Calculated properties

At the r²SCAN+rVV10 level, a Ga atom (in C4H10Ga; bonded to 2 C, and to 2 Ge of the surface) of reacted GaEt3 (split into C4H10Ga (on Ge) and C2H5 (on Ge)) on clean Ge(100)-p(2×2) surface with asymmetric dimers (coverage = 0.78/nm2) (remark: other products may be lower) shows a minimum Ga–C bond length of 1.98 angstrom, a largest bond length d(Ga–C) of 1.99 angstrom, a length of the shortest bond from gallium to surface germanium of 2.61 angstrom, a longest Ga–Ge(surf) bond length of 2.68 angstrom and a height z (z = 0 at the top heavy atom of the adsorbate-free surface) of 1.5 angstrom.